First-principles data

[r²SCAN] barium platinum silicide BaPtSi₃ (I4mm, #107), (101) surface plane, Ba termination above Si: E_vac − EF = 1.69 eV
[r²SCAN+U] Ni₃Mo₂O₁₁Te (C2/m, #12), (001) surface plane, 2 O termination above O, from the bulk band edges: IP = 7.79 eV